{"compound": "amorphous InGaZnO_x (In/Ga/Zn molar ratio 1/2/1)", "system": "O atom (bonded to 1 In, 1 Ga and 1 Zn; 3.12 Å from the defect) at interstitial H (charge -1; as H on metal; nearest metals Zn at 1.7 Å, In at 2.0 Å, In at 2.6 Å, Zn at 3.0 Å and Ga at 3.1 Å)", "method": "r2SCAN", "remark": "not checked against measurements; a learned potential made the glass; usually not the lowest form at this charge; without the cell's charged background, about 0.2 eV higher per unit of positive charge; with the core hole its sign may differ", "initial-state contribution to the O 1s binding energy shift from the average over O atoms in the defect-free film [eV]": -0.79, "O 1s binding energy shift in the initial-state approximation, relative to the same atom without the defect [eV]": 0.03}
{"compound": "InGaZnO4 in a low-density amorphous state at 4.75 g/cm³", "system": "O atom (bonded to 1 In, 1 Ga and 1 Zn; 3.85 Å from the defect) at interstitial H (charge +1; as a hydroxyl; nearest metals In at 2.5 Å, In at 2.5 Å, Zn at 2.6 Å, In at 2.7 Å and In at 2.7 Å)", "method": "r2SCAN", "remark": "not checked against measurements; a learned potential made the glass; without the cell's charged background, about 0.2 eV higher per unit of positive charge; with the core hole its sign may differ", "initial-state contribution to the O 1s binding energy shift from the average over O atoms in the defect-free film [eV]": -0.05, "O 1s binding energy shift in the initial-state approximation, relative to the same atom without the defect [eV]": 0.23}
{"compound": "amorphous Ga-Zn-O with Ga:Zn = 2:1", "system": "O atom (neighbours Ga at 1.90 Å (which has 4 O), Ga at 1.94 Å (3 O), Zn at 1.97 Å (4 O), Zn at 2.12 Å (4 O); 2.9 Å from the defect) at interstitial H (charge -1; as H on metal; nearest metals Ga at 1.6 Å, Ga at 1.9 Å, Ga at 2.6 Å, Zn at 2.7 Å and Zn at 3.2 Å)", "method": "r2SCAN", "remark": "not checked against measurements; a learned potential made the glass; usually not the lowest form at this charge; without the cell's charged background, about 0.2 eV higher per unit of positive charge; with the core hole its sign may differ", "initial-state contribution to the O 1s binding energy shift from the average over O atoms in the defect-free film [eV]": 0.40, "O 1s binding energy shift in the initial-state approximation, relative to the same atom without the defect [eV]": 0.54}
{"compound": "amorphous InGaZnO_x (In/Ga/Zn molar ratio 4/1/1)", "system": "O atom (bonded to 3 In and 1 Ga; to 2 In and 1 Ga without the defect; 3.72 Å from the defect) at interstitial H (charge +1; as a hydroxyl; nearest metals In at 2.7 Å, In at 2.8 Å, In at 2.9 Å, In at 3.0 Å and In at 3.1 Å)", "method": "r2SCAN", "remark": "not checked against measurements; a learned potential made the glass; includes a lasting rearrangement of the glass; without the cell's charged background, about 0.2 eV higher per unit of positive charge; with the core hole its sign may differ", "initial-state contribution to the O 1s binding energy shift from the average over O atoms in the defect-free film [eV]": 0.45, "O 1s binding energy shift in the initial-state approximation, relative to the same atom without the defect [eV]": 0.29}
{"compound": "amorphous In-Ga-O with In:Ga = 2:1", "system": "O atom (bonded to 3 In and 1 Ga; 3.35 Å from the defect) at an O vacancy (charge +2; the missing O was bonded to 3 In and 1 Ga; nearest metals In at 2.1 Å, Ga at 2.1 Å, In at 2.4 Å, In at 2.7 Å and Ga at 3.1 Å)", "method": "r2SCAN", "remark": "not checked against measurements; a learned potential made the glass; without the cell's charged background, about 0.2 eV higher per unit of positive charge; with the core hole its sign may differ", "initial-state contribution to the O 1s binding energy shift from the average over O atoms in the defect-free film [eV]": 0.74, "O 1s binding energy shift in the initial-state approximation, relative to the same atom without the defect [eV]": 0.19}
{"compound": "amorphous InGaZnO_x (In/Ga/Zn molar ratio 3/1/1)", "system": "O atom (bonded to 3 In and 1 Zn; 3.51 Å from the defect) at interstitial H (charge +1; as a hydroxyl; nearest metals In at 2.4 Å, In at 2.5 Å, In at 2.6 Å, Ga at 3.1 Å and In at 3.1 Å)", "method": "r2SCAN", "remark": "not checked against measurements; a learned potential made the glass; without the cell's charged background, about 0.2 eV higher per unit of positive charge; with the core hole its sign may differ", "initial-state contribution to the O 1s binding energy shift from the average over O atoms in the defect-free film [eV]": 0.49, "O 1s binding energy shift in the initial-state approximation, relative to the same atom without the defect [eV]": 0.03}
{"compound": "amorphous InGaZnO_x (In/Ga/Zn molar ratio 1/3/6)", "system": "O atom (bonded to 2 Ga and 2 Zn; 2.51 Å from the defect) at an O vacancy (charge +2; the missing O was bonded to 1 Ga and 2 Zn; nearest metals Zn at 1.9 Å, Ga at 2.4 Å, Zn at 2.5 Å, Ga at 2.8 Å and Zn at 3.6 Å)", "method": "r2SCAN", "remark": "not checked against measurements; a learned potential made the glass; without the cell's charged background, about 0.2 eV higher per unit of positive charge; with the core hole its sign may differ", "initial-state contribution to the O 1s binding energy shift from the average over O atoms in the defect-free film [eV]": 0.85, "O 1s binding energy shift in the initial-state approximation, relative to the same atom without the defect [eV]": 0.30}
{"compound": "amorphous In-Zn-O with In:Zn = 5:1", "system": "O atom (bonded to 4 In; 2.79 Å from the defect) at an O vacancy holding one H (charge +1; as H on metal; the missing O was bonded to 3 In and 1 Zn; nearest metals In at 2.0 Å, Zn at 2.5 Å, In at 2.6 Å, In at 2.8 Å and In at 3.0 Å)", "method": "r2SCAN", "remark": "not checked against measurements; a learned potential made the glass; without the cell's charged background, about 0.2 eV higher per unit of positive charge; with the core hole its sign may differ", "initial-state contribution to the O 1s binding energy shift from the average over O atoms in the defect-free film [eV]": 0.53, "O 1s binding energy shift in the initial-state approximation, relative to the same atom without the defect [eV]": 0.32}
{"compound": "amorphous In-Ga-O with In:Ga = 3:1", "system": "O atom (bonded to 3 In and 1 Ga; 2.81 Å from the defect) at interstitial H (charge -1; as H on metal; nearest metals In at 1.9 Å, In at 2.0 Å, Ga at 3.0 Å, In at 3.1 Å and In at 3.4 Å)", "method": "r2SCAN", "remark": "not checked against measurements; a learned potential made the glass; usually not the lowest form at this charge; includes a lasting rearrangement of the glass; without the cell's charged background, about 0.2 eV higher per unit of positive charge; with the core hole its sign may differ", "initial-state contribution to the O 1s binding energy shift from the average over O atoms in the defect-free film [eV]": 0.43, "O 1s binding energy shift in the initial-state approximation, relative to the same atom without the defect [eV]": -0.20}
{"compound": "amorphous InGaZnO_x (In/Ga/Zn molar ratio 5/1/6)", "system": "O atom (bonded to 1 In, 1 Ga and 2 Zn; 3.21 Å from the defect) at an O vacancy (charge 0; the missing O was bonded to 1 In, 1 Ga and 2 Zn; nearest metals Ga at 1.5 Å, In at 2.0 Å, Zn at 2.1 Å, Zn at 2.8 Å and Zn at 2.9 Å)", "method": "r2SCAN", "remark": "not checked against measurements; a learned potential made the glass; with the core hole its sign may differ", "initial-state contribution to the O 1s binding energy shift from the average over O atoms in the defect-free film [eV]": 0.08, "O 1s binding energy shift in the initial-state approximation, relative to the same atom without the defect [eV]": 0.01}
{"compound": "amorphous Ga-Zn oxide (Ga:Zn = 5:1)", "system": "O atom (bonded to 3 Ga; 3.03 Å from the defect) at interstitial H (charge -1; as a hydroxyl; nearest metals Ga at 2.6 Å, Zn at 2.7 Å, Ga at 3.1 Å, Ga at 3.2 Å and Ga at 3.3 Å)", "method": "r2SCAN", "remark": "not checked against measurements; a learned potential made the glass; metals trap two of the electrons, and in HSE06 such forms are almost never as stable as charge +1; includes a lasting rearrangement of the glass; without the cell's charged background, about 0.2 eV higher per unit of positive charge; with the core hole its sign may differ", "initial-state contribution to the O 1s binding energy shift from the average over O atoms in the defect-free film [eV]": 0.24, "O 1s binding energy shift in the initial-state approximation, relative to the same atom without the defect [eV]": -0.35}
{"compound": "amorphous In-Ga oxide (In:Ga = 1:5)", "system": "O atom (bonded to 2 In and 1 Ga; 3.50 Å from the defect) at an O vacancy (charge 0; the missing O was bonded to 1 In and 3 Ga; nearest metals Ga at 1.3 Å, In at 2.2 Å, Ga at 2.4 Å, Ga at 3.0 Å and In at 3.5 Å)", "method": "r2SCAN", "remark": "not checked against measurements; a learned potential made the glass; with the core hole its sign may differ", "initial-state contribution to the O 1s binding energy shift from the average over O atoms in the defect-free film [eV]": -0.59, "O 1s binding energy shift in the initial-state approximation, relative to the same atom without the defect [eV]": -0.26}
{"compound": "interface model of orthorhombic HfO2(100) on a-Al2O3", "system": "model's only O atom bonded to three Al and one Hf in the amorphous Al2O3 in a stack", "method": "PBEsol on HSE06 geometries", "remark": "atoms' shifts narrowly missed their lab check; one small model of the interface; the band offset between the layers probably has the wrong sign", "initial-state O 1s binding-energy shift (relative to the mean line inside the orthorhombic HfO2) [eV]": 0.11}
{"compound": "amorphous Ga-Zn oxide (Ga:Zn = 1:5)", "system": "O atom (bonded to 1 Ga and 3 Zn; 3.15 Å from the defect) at interstitial H (charge +1; as a hydroxyl; nearest metals Zn at 2.4 Å, Zn at 2.4 Å, Zn at 2.6 Å, Zn at 2.8 Å and Zn at 2.8 Å)", "method": "r2SCAN", "remark": "not checked against measurements; a learned potential made the glass; includes a lasting rearrangement of the glass; without the cell's charged background, about 0.2 eV higher per unit of positive charge; with the core hole its sign may differ", "initial-state contribution to the O 1s binding energy shift from the average over O atoms in the defect-free film [eV]": 0.66, "O 1s binding energy shift in the initial-state approximation, relative to the same atom without the defect [eV]": 0.40}
{"compound": "amorphous InGaZnO_x (In/Ga/Zn molar ratio 2/3/1)", "system": "O atom (bonded to 2 Ga and 1 Zn; to 1 In, 1 Ga and 1 Zn without the defect; 3.40 Å from the defect) at an O vacancy holding one H (charge -1; as H on metal; the missing O was bonded to 1 In, 2 Ga and 1 Zn; nearest metals Zn at 1.5 Å, Ga at 1.8 Å, Ga at 2.1 Å, Zn at 2.6 Å and In at 3.6 Å)", "method": "r2SCAN", "remark": "not checked against measurements; a learned potential made the glass; metals trap two of the electrons, and in HSE06 such forms are almost never as stable as charge +1; without the cell's charged background, about 0.2 eV higher per unit of positive charge; with the core hole its sign may differ", "initial-state contribution to the O 1s binding energy shift from the average over O atoms in the defect-free film [eV]": -0.56, "O 1s binding energy shift in the initial-state approximation, relative to the same atom without the defect [eV]": -0.09}
{"compound": "amorphous In-Zn oxide (In:Zn = 1:3)", "system": "O atom (bonded to 1 In and 3 Zn; 3.33 Å from the defect) at an O vacancy holding one H (charge -1; as H on metal; the missing O was bonded to 1 In and 3 Zn; nearest metals Zn at 1.5 Å, Zn at 2.0 Å, Zn at 2.1 Å, In at 2.1 Å and In at 3.5 Å)", "method": "r2SCAN", "remark": "not checked against measurements; a learned potential made the glass; it may ionize in a larger cell; metals trap two of the electrons, and in HSE06 such forms are almost never as stable as charge +1; without the cell's charged background, about 0.2 eV higher per unit of positive charge; with the core hole its sign may differ", "initial-state contribution to the O 1s binding energy shift from the average over O atoms in the defect-free film [eV]": 0.14, "O 1s binding energy shift in the initial-state approximation, relative to the same atom without the defect [eV]": 0.23}